Calculated properties

* SrCaNiZn [R3m]: MS0 N(E) within ~0.2 eV of EF 0.617 states/eV per atom
* Ca₅ZnPb₃ [P6₃/mcm]: DFT-LDA N(E) within ~0.4 eV of EF 0.618 states/eV per atom